DFT results

With GGA-PBE, we obtain for CsNaCr2S4 (space group Imma) a magnetic moment per atom of 0.8 μB per atom.
Calculations on KGeBr3 (space group Cmcm) with r²SCAN+rVV10 yield an E_f of -1.1 eV/atom.
With GW (G₀W₀@r²SCAN), we obtain for LiAlSiO4 (space group C222_1) (start: r²SCAN) a calculated Eg of 8.8 eV.
With GGA-PBEsol, we obtain for Bi4TeS2 (space group R3m) an average volume per atom of 29 Å3/atom.
With GGA-PBE, we obtain for Sc2MgGa2 (space group P4/mbm) an E_f of -0.5 eV/atom.
With r²SCAN+D4, we obtain for HgAu2O2 (space group P4_12_12) an average volume per atom of 16 Å3/atom.
Calculations on Cs(PF6)He2 (space group Fm-3m) with r²SCAN0 yield a magnetic moment per atom of 0.0 μB per atom.
With GGA-PBE, we obtain for YCoIrGa2 (space group P4/nmm) a shear modulus μ of 30.6 GPa and a modulus of elasticity in tension of 85 GPa.
Calculations on Ba2MgSb2 (space group Ibam) with GGA-PBE yield an average volume per atom of 38 Å3/atom.
Calculations on Zr2Pt2Sn (space group P4_2/mnm) with r²SCAN yield a B0 of 163 GPa.
Calculations on ScMg2Ir2Ga3 (space group P-6m2) with GGA-PBE yield a theoretical density of 8.11 g cm⁻³, an energy relative to the most stable decomposition products of 9 meV/atom, a cohesive energy Ec of 4.24 eV/atom and a N(EF) of 0.42 per eV per atom.
With r²SCAN, we obtain for CaIr4Ga2 (space group P4_2/mnm) a magnetic moment per atom of 0.0 μB per atom.
Calculations on HfBeGa (space group P6_3/mmc) with r²SCAN yield an average volume per atom of 15 Å3/atom.
With r²SCAN, we obtain for half-Heusler ZrPtSn a theoretical density of 10.37 g cm⁻³, an energy relative to the most stable decomposition products of -266 meV/atom and a cohesive energy Ec of 6.00 eV/atom.
Calculations on KLaSiS4 (space group P2_1) with HSE yield a calculated Eg of 3.6 eV.
Calculations on BaLa2CoS5 (space group I4/mcm) with r²SCAN yield a theoretical density of 4.86 g cm⁻³, an energy relative to the most stable decomposition products of -15 meV/atom and a cohesive energy Ec of 5.35 eV/atom.
Calculations on FeSbTe (space group P2_1/c) with r²SCAN+rVV10 yield an E_f of 0.0 eV/atom.
Calculations on MnSn4Te5 (space group Pmn2_1) with r²SCAN yield an E_f of -0.3 eV/atom.
With GGA-PBE, we obtain for Lu2S3 (space group Pnma) an average volume per atom of 21 Å3/atom.
With GGA-PBEsol, we obtain for Rh2TiAl (space group Fm-3m) an E_f of -1.0 eV/atom.
With HSE, we obtain for CsPdThCl7 (space group Pm) a calculated Eg of 2.9 eV.
Calculations on Co4ZnSi3 (space group R3) with r²SCAN yield an average volume per atom of 11 Å3/atom.
Calculations on Tl4Cr8O23(O2) (space group Cm) with r²SCAN+U yield an average volume per atom of 16 Å3/atom.
With r²SCAN+U, we obtain for BaNi3O6 (space group C2/m) a theoretical density of 5.22 g cm⁻³ and an energy relative to the most stable decomposition products of 26 meV/atom.